{"formula": "CH3C(C)NCHC* dissociation to CH2C(C)NCHC* + H* at the (111) surface of nickel", "xc": "rev-vdW-DF2", "remark": "this method missed its lab check", "activation barrier from the adsorbed reactant [eV]": 1.25}